compound; case; method; remark; IR intensity per cell with the field normal to the surface [km/mol]
α-cristobalite SiO₂(101) with a single-silanol density of 4.9 nm⁻²; "band of the bend of OH bonded to Si (mixed with the Si-O stretch of OH bonded to Si; motion of the slab's own bonds; the lower in wavenumber of 2 such; 2 modes per cell) at the reacting site before the step O-Hf(C5H5)(OH)2* + H2O → O-Hf(OH)3* + CpH (earlier: HfCp(NMe2)3 binds at O-H and loses NMe2 as HNMe2, then H2O replaces the grafted group's NMe2 with OH, releasing HNMe2 (twice)), supercell cross-section 1.6 nm²"; PBEsol; not checked against measurements; 97